Simulation summary

Q: What does DFT (PBEsol) give for tetragonal AsNbZr (space group I4/mmm) (biaxial ε∥ = +1.6%, (001) plane) (remark: without LO-TO splitting)?
A: The maximum zone-center phonon frequency (no LO-TO splitting) is 270 1/cm.

Q: What does MACE-MPA-0 (machine-learned potential) give for orthorhombic ordered In0.6Al0.4P0.4As0.6 (space group Imm2) (applied [100]–[001] shear of +1.5%) (remark: without LO-TO splitting)?
A: The maximum zone-center phonon frequency (no LO-TO splitting) is 376 1/cm.

Q: What does hybrid DFT (HSE06) give for tetragonal AgCaSi2Zn (space group I-4m2) (biaxial ε∥ = -1.5%, (001) plane)?
A: The atomic volume is 18.2 A^3/atom.

Q: What does r²SCAN+D3(BJ) give for rhombohedral ClHSZr (space group R3m)?
A: The calculated smallest direct gap is 2.520 eV.

Q: What does PET-OMat-S (machine-learned potential) give for BaZnCd (space group C2/m) (remark: without LO-TO splitting)?
A: The maximum zone-center phonon frequency (no LO-TO splitting) is 111 1/cm.

Task: estimate the r²SCAN-L result for tetragonal AuNiRh4 (space group P4/mmm).
Answer: atomic volume 14.2 A^3/atom

Task: estimate the optPBE-vdW result for K2Ag4BiAs (space group Pmm2).
Answer: atomic volume 28.5 A^3/atom

Q: What does DFT (r2SCAN) give for rhombohedral ordered K0.2Na0.8Br (space group R-3m) (remark: without LO-TO splitting)?
A: The maximum zone-center phonon frequency (no LO-TO splitting) is 198 1/cm.

Q: What does RPA@r²SCAN give for rhombohedral N2ScV (space group R-3m)?
A: The enthalpy of formation is -1.56 eV/atom.

Q: What does DFT (r2SCAN) give for Zr2Co3Al (space group R-3m)?
A: The calculated electronic band gap is 0.00 eV.

Q: What does DFT (r2SCAN) give for rhombohedral AgGaLaNi (space group R3m) (remark: without LO-TO splitting)?
A: The maximum zone-center phonon frequency (no LO-TO splitting) is 196 1/cm.

Task: estimate the PBEsol+SOC result for rhombohedral F6FeMg (space group R-3) (remark: doubtful: the average over energy may be far from the value at the Fermi level itself, and can even change the other way).
Answer: density of electronic states g(E) within roughly 0.2 eV on either side of the Fermi level 0.620 states/eV per atom